rhombohedral Sc2PTe2 in R-3m, 2D sheet, 1 ML by vdW-DF-C09 (remark: doubtful) -> work function 5.58 eV